{"compound": "the gas-phase ligand exchange CoCp2 + AlH3 → CoHCp + AlH2Cp", "method": "collision-limit rate theory on PW6B95-D3(BJ)//ωB97X-D3(BJ)", "remark": "not checked against measurements; no saddle was found, and the real rate may be far lower; needs a change of spin, so may be far slower", "log10 of an upper bound on the rate constant in cm³ molecule⁻¹ s⁻¹ (100 °C, quartet path, high-pressure limit)": -16.8, "log10 of an upper bound on the rate constant in cm³ molecule⁻¹ s⁻¹ (200 °C, quartet path, high-pressure limit)": -14.5, "log10 of an upper bound on the rate constant in cm³ molecule⁻¹ s⁻¹ (300 °C, quartet path, high-pressure limit)": -13.0, "log10 of an upper bound on the rate constant in cm³ molecule⁻¹ s⁻¹ (400 °C, quartet path, high-pressure limit)": -11.9}
{"compound": "MoSi2", "space_group": "I4/mmm", "system": "C11b phase, pure shear stress on the (013) plane in the [100] direction", "method": "RPBE", "shear component of the Cauchy stress at an imposed shear strain of 1.4% [GPa]": 2.63, "shear component of the Cauchy stress at an imposed shear strain of 3.5% [GPa]": 6.53, "shear component of the Cauchy stress at an imposed shear strain of 7% [GPa]": 12.7, "shear component of the Cauchy stress at an imposed shear strain of 10.5% [GPa]": 18.2, "shear component of the Cauchy stress at an imposed shear strain of 14% [GPa]": 22.7, "shear component of the Cauchy stress at an imposed shear strain of 17.5% [GPa]": 25.8}
{"compound": "am-InGaZnO4", "system": "H atom (neighbours Zn at 1.65 Å (which has 3 O), Zn at 1.82 Å (3 O); nearest O at 2.68 and 2.74 Å) at an O vacancy holding one H (charge 0; as H on metal; the missing O was bonded to 1 In and 3 Zn; nearest metals Zn at 1.7 Å, Zn at 1.9 Å, Zn at 2.6 Å, In at 2.7 Å and Ga at 3.2 Å)", "method": "r²SCAN", "remark": "not checked against measurements; a learned potential made the glass; this form is never the stable one in HSE06", "isotropic hyperfine constant A_iso of ¹H [MHz]": 5, "smallest-magnitude principal value of the ¹H hyperfine tensor [MHz]": 3.9, "¹H HFCC (intermediate-magnitude principal component) [MHz]": 4.3, "¹H hyperfine interaction along the principal axis of strongest coupling [MHz]": 6.9}
{"compound": "one NH3 molecule on free-standing monolayer h-BN with a triangular nine-atom hole (six B and three N) whose 9 rim atoms each carry one H", "method": "RPBE-D3(0) on r2SCAN+rVV10 geometries", "remark": "r2SCAN+rVV10 missed its lab check on the few such cases measured; partly strain, at r2SCAN+rVV10's lattice constant; only a gas that has settled in a well meets a barrier", "permeation transition-state energy relative to the gas phase [eV]": -0.24}
{"compound": "[Cr(HO2)(OH)(H2O)4]⁺(aq)", "system": "octahedral, quartet, ligand bound by 1 O, protonated at O; ligand, in any protonation state: peroxide", "method": "ωB97M-V/SMD//B3LYP-D4 with no outer waters", "WBI between Cr and the ligand's donor O": 0.63, "Wiberg bond order of the Cr–hydroxide bond": 0.60, "lowest Cr–OH2 Wiberg bond index": 0.25, "maximum Cr–OH₂ Wiberg bond index": 0.31}
{"compound": "interstitial hydrogen near the interface between SiO2 and Si(110)", "system": "d = 0.2 Å into Si from interface 1, 1-fold Si coordination for q = +1, 1-fold for q = -1", "method": "TASK", "remark": "one site in one model; a metastable level in HSE06; its depth differs with its charge; the same calculation in HSE06 missed its lab check", "(0/-1) charge transition level above the Si VBM [eV]": 0.22}
{"compound": "gaseous Ru(C2H4)(CO)4", "method": "ωB97M-V//PBE0-D3(BJ)", "ground-spin-state multiplicity": 1}
{"compound": "the gas-phase ion-pair formation e⁻ + SnMe(vinyl) → SnMe⁺ + C2H3⁻ + e⁻", "method": "ωB97M-V//ωB97X-D3(BJ)", "remark": "not checked against measurements", "E_th (thermochemical, 0 K) [eV]": 8.80}
{"compound": "amorphous InGaZnO_x (In/Ga/Zn molar ratio 3/1/2)", "system": "O atom (bonded to 1 In, 1 Ga and 2 Zn; 2.61 Å from the defect) at interstitial H (charge -1; as H on metal; nearest metals In at 1.7 Å, Ga at 1.9 Å, Zn at 2.9 Å, Ga at 3.0 Å and Ga at 3.2 Å)", "method": "r²SCAN", "remark": "not checked against measurements; a learned potential made the glass; usually not the lowest form at this charge; without the cell's charged background, about 0.2 eV higher per unit of positive charge; with the core hole its sign may differ", "ΔE_B(O 1s, initial state) with respect to the pristine-film O average [eV]": 0.21, "defect-induced initial-state shift in the O 1s binding energy of the same atom [eV]": -0.55}
{"compound": "gaseous GeMe(CF3)", "system": "name: methyl(trifluoromethyl)germanium", "method": "binary-encounter-Bethe (BEB) theory on Hartree-Fock orbitals with an ωB97M-V threshold", "remark": "not checked against measurements", "electron-impact ionization rate constant (Maxwellian EEDF, T_e = 2 eV) [m³/s]": 2.5e-16, "electron-impact ionization rate constant (Maxwellian EEDF, T_e = 3 eV) [m³/s]": 1.8e-15, "electron-impact ionization rate constant (Maxwellian EEDF, T_e = 5 eV) [m³/s]": 1.1e-14, "electron-impact ionization rate constant (Maxwellian EEDF, T_e = 10 eV) [m³/s]": 6e-14}
{"compound": "the first transition state in the aqueous cleavage of the Si-Ge bond of Si(SiH3)2(OH)-GeH3 (a cluster model of SiGe) by water", "system": "3 further explicit waters, in pure water, direct path with no adduct; at this point: Si-O forms, Si-Ge breaks and H transfer", "method": "ωB97M-V/SMD//B3LYP-D4", "Wiberg bond order (WBO) of the silicon–germanium bond to the leaving group": 0.62, "IAO charge on the central Si atom [e]": 0.80, "net atomic charge of the leaving Ge from IAO population analysis [e]": -0.09, "WBI(Si–O, forming)": 0.44}
{"compound": "decomposition of adsorbed AlH(N(CH3)2) to adsorbed Al(N(CH3)2) and an adsorbed hydrogen atom on the Al/Ir-terminated (110) surface of IrAl", "method": "RPBE//rev-vdW-DF2", "remark": "this method puts whole depositions too far uphill; a bond is so stretched that an adsorbate may be little more than its pieces", "energy of reaction with all species adsorbed separately [eV]": -0.11}
{"compound": "amorphous Al2O3 with 7.2 OH per nm²", "system": "reaction O-H* + MoCl5 → O-MoCl4* + HCl at a full inhibitor layer of iodoethane (bound by EtI + H* → C2H5* + HI; 4.5 per nm²), 1.11 nm² cell, gas at 10 Pa", "method": "transition-state theory on optB88-vdW//r2SCAN+rVV10", "remark": "not checked against measurements; from a constrained structure, not a true saddle; one patch of a glass that a learned potential made; the slab has a lower form; with estimated vibrations", "Arrhenius activation energy E_a with the adsorbed state as initial state, T = 400 °C [eV]": 1.60, "decadic logarithm of the rate coefficient in s⁻¹ for reaction out of the adsorbed state at 400 °C": 1.2, "log10 of the reactive sticking coefficient at 400 °C": -8.3}
{"compound": "Sr2Nb5O9", "space_group": "P4/mmm", "system": "r2SCAN-optimized geometry", "method": "LAK + Boltzmann transport with a constant relaxation time", "remark": "the same calculation in r2SCAN missed its lab check on Hall coefficients for a constant mean free path; so anisotropic that a polycrystal's value can lie far from the mean", "ordinary Hall coefficient for B ∥ a and ω_cτ ≪ 1 at 295 K (R_H < 0 for electrons) [×10⁻¹⁰ m³/C]": -7.09, "low-field ordinary Hall coeff. (295 K, B ∥ c, n-type negative) [×10⁻¹⁰ m³/C]": -2.73, "directionally averaged low-field Hall coefficient R_0 at T = 295 K [×10⁻¹⁰ m³/C]": -5.64}
{"compound": "am-Ga2O3", "system": "Ga atom (bonded to 4 O; to 5 O without the defect; 3.68 Å from the defect) at interstitial H (charge -1; as a hydroxyl; nearest metals Ga at 2.0 Å, Ga at 2.5 Å, Ga at 2.5 Å, Ga at 3.1 Å and Ga at 3.7 Å)", "method": "HSE06 on r2SCAN geometries", "remark": "such values missed their lab check; a learned potential made the glass; metals trap two of the electrons, and in HSE06 such forms are almost never as stable as charge +1", "nuclear quadrupole coupling constant C_Q of ⁷¹Ga [MHz]": 19.6}
{"compound": "free-standing (101) slab of polar orthorhombic (Pca21) ZrO2 with 8 cation layers", "system": "polar axis ∥ c, H2O adsorbed on both sides (4 per side per 37 Å² cell), the positive side losing 1 H⁺ per cell to the negative side", "method": "one-shot HSE06 on r2SCAN+rVV10 orbitals and geometries", "remark": "not checked against measurements", "γ_surf (mean of both faces, relative to the crystal and free H2O at 0 K) [J/m²]": -0.31, "ΔE vs. bulk m-phase (P21/c) and free H2O at 0 K [meV per cation]": -27.6, "E(parent bulk) − E(monoclinic P21/c bulk) [meV per cation]": 62.4, "H2O uptake energy per cell with respect to the clean slab (negative values favor uptake) [eV]": -9.680}
{"compound": "amorphous InGaZnO_x (In/Ga/Zn molar ratio 2/3/1)", "system": "Ga atom (bonded to 4 O; to 5 O without the defect; 2.44 Å from the defect) at an O vacancy holding one H (charge +1; as H on metal; the missing O was bonded to 1 In and 2 Ga; nearest metals Ga at 2.0 Å, In at 2.0 Å, Ga at 2.4 Å, Ga at 3.5 Å and Zn at 3.5 Å)", "method": "HSE06 on r2SCAN geometries", "remark": "such values missed their lab check; a learned potential made the glass; the sign means little, as η is near 1", "nuclear quadrupole coupling constant C_Q of ⁷¹Ga [MHz]": 14.3}
{"compound": "clean (110) surface of NiAl", "system": "etch step HF(g) → F (on 1 Al) + H (on 1 Al and 2 Ni) (HF breaking its H-F bond), 0.92 nm² supercell", "method": "rev-vdW-DF2//r2SCAN+rVV10", "remark": "not checked against measurements", "intrinsic activation energy (relative to the adsorbed reactant) [eV]": 0.11, "E_TS relative to the separated reactants [eV]": -0.11, "reverse activation barrier, E_a,rev [eV]": 1.24, "overall barrier (largest rise from any state to a later one) [eV]": 0.11}
{"compound": "two-atom system of uncharged P and Se in free space", "system": "lowest state found, impact parameter b = 0, vs. E_cm", "method": "scalar-relativistic r2SCAN", "remark": "not checked against measurements", "minimum interatomic separation R_min in a collision at 1000 eV [Å]": 0.505, "minimum interatomic separation R_min in a collision at 3000 eV [Å]": 0.3321}
{"compound": "zinc-blende Si0.5Ge0.5", "system": "vacancy on the Ge sublattice (VGe), an ordered alloy, charge -1, spin 1/2, about Cs symmetry, nucleus: Si with 3 Ge at 2.42 to 2.46 Å, with the most spin", "method": "HSE06", "remark": "a lower, rearranged state exists; the state is in doubt; the ground state is unsure; the isotropic part lacks core polarization", "smallest-magnitude principal value of the ²⁹Si hyperfine tensor [MHz]": -361, "intermediate-magnitude principal value of the ²⁹Si hyperfine tensor [MHz]": -365, "²⁹Si HF tensor principal value A_ii (largest in magnitude) [MHz]": -442}
{"compound": "β-Si3N4(0001) with 6.0 Si-H and 6.0 NH per nm²", "system": "reaction N-H* + RuO4 → N-RuO3(OH)*, 1.50 nm² cell, gas at 10 Pa", "method": "transition-state theory on rev-vdW-DF2//r2SCAN+rVV10", "remark": "this method missed its lab check on sticking probabilities; an electron probably moves on adsorption; with estimated vibrations", "decadic logarithm of the rate coefficient in s⁻¹ for reaction out of the adsorbed state at 250 °C": -3.9}
{"compound": "gas-phase DEA channel Al(OH)3 + e⁻ → Al(OH)2 + OH⁻", "method": "PBE0-D3(BJ)//ωB97X-D3(BJ)", "remark": "not checked against measurements", "E_th (thermochemical, 0 K) [eV]": 3.68}
{"compound": "an interstitial O2 molecule in amorphous In-Ga-Zn oxide (In:Ga:Zn = 5:1:3)", "system": "mean over sites beside voids, Fermi level at the conduction band minimum, against O2 gas", "method": "DD-PBE0", "remark": "a learned potential made the glass; not checked against measurements, and a related check on crystals missed; without dispersion", "E_f (q = 0) [eV]": 1.13, "E_f (q = -1) [eV]": 0.29, "E_f (q = -2) [eV]": -0.07}
{"compound": "gas-phase reaction Si(NMe2)3(NEtMe) → Si(NHMe)(NMe2)3 + C2H4", "method": "transition-state theory on ωB97M(2)//PBE0-D3(BJ)", "remark": "not checked against measurements", "log10[k∞(200 °C)/s⁻¹]": -18.6, "log10[k∞(300 °C)/s⁻¹]": -13.1, "log10[k∞(400 °C)/s⁻¹]": -9.1}